DFT results

Compound & System & Method & Remark & Electric quadrupole coupling constant C_Q of the O-17 nucleus [MHz] & Quadrupolar asymmetry \\
\hline
Ga2O3 in the amorphous state & O atom (bonded to 3 Ga; 2.85 Å from the defect) at interstitial H (charge -1; as a hydroxyl; nearest metals Ga at 2.5 Å, Ga at 2.6 Å, Ga at 2.9 Å, Ga at 3.2 Å and Ga at 3.2 Å) & r2SCAN & such values missed their lab check; a learned potential made the glass; it may ionize in a larger cell; metals trap two of the electrons & 4.84 & 0.50 \\